Simulation summary

* SeZn (F-43m), cell parameters taken from ZnS: GGA-PBEsol average nearest-neighbor distance ⟨d_NN⟩ 2.321 Å, average Se-site bond length (4 nearest neighbors) 2.321 Å
* Al2Ga3Sb5 (C2): HSE06@PBE calculated E_gap 1.20 eV [measured: Al0.4Ga0.6Sb (alloy, F-43m): band gap 1.16 eV (300 K, cast ingot, p-type 8.6e17 to 2.8e18 cm-3, optical)]
* Co3GeIrSi3 (R3): r²SCAN V/N 11.7 A^3/atom
* CuMgO2 (I41/amd): r²SCAN V/N 9.5 A^3/atom
* CoFeTe2, 2D form, +1.5% equibiaxial in-plane strain: r²SCAN (remark: doubtful) density of states N(E) averaged over approximately E_F ± 0.2 eV 0.483 states/eV per atom, strain energy per atom 2.286 meV atom⁻¹, average in-plane stress σ_2D (+ tensile, − compressive) 0.995 N/m
* RhO2 (Fm-3m): GGA-PBE density of states N(E) averaged over approximately E_F ± 0.2 eV 0.467 states/eV per atom, average band velocity magnitude at E_F 4.596 10⁵ m/s, relative energy (rutile phase = 0) 272.3 meV atom⁻¹
* AlTi (Cmcm): r²SCAN V/N 16.3 A^3/atom
* orthorhombic tridymite (O2Si) (C2221), +1.5% axial strain in the [010] direction: CHGNet 0.3.0 (machine-learned potential) strain energy per atom 0.552 meV atom⁻¹, uniaxial stress (tension positive) 0.343 GPa